Calculated properties

the reaction Rh(CH2CHCH)(CO)2* → Rh(CO)2* + CH2CHCH* on Rh(111) precovered with 9.9 O per nm², 1.01 nm² cell | rev-vdW-DF2 (remark: the layer rearranges into a higher form than its reference, and a lower one may exist; the search may have missed a lower arrangement of the layer) | Rh-C separation at the saddle point for the dissociating bond 3.20 angstrom | absolute value of the transition-state imaginary frequency, frozen slab 120 cm^-1 | Bader charge on the adsorbate in the transition state (net) 0.12 e | ΔZPE‡ (forward) -0.09 eV
reaction Rh(acac)* + H* → Rh* + Hacac* on Al/Rh-terminated RhAl(110), Hacac: acetylacetone (enol), acac: acetylacetonate | rev-vdW-DF2 (remark: a much lower path may exist; an earlier saddle may be higher) | Rh-C separation at the saddle point for the dissociating bond 4.22 angstrom | d(O–H) at the transition state for the incipient bond 1.36 angstrom | absolute value of the transition-state imaginary frequency, frozen slab 866 cm^-1 | Bader charge on the adsorbate in the transition state (net) -1.58 e | ΔZPE‡ (forward) -0.02 eV
the reaction Rh(acac)(CO)2* → Rh(acac)(CO)* + CO* on Si-terminated MnP-type RhSi(011) (axes b < a < c), acac: acetylacetonate | rev-vdW-DF2 (remark: a lower path, on which other bonds change too, may exist) | Rh-C separation at the saddle point for the dissociating bond 3.02 angstrom | absolute value of the transition-state imaginary frequency, frozen slab 410 cm^-1 | Bader charge on the adsorbate in the transition state (net) -1.33 e | ΔZPE‡ (forward) -0.02 eV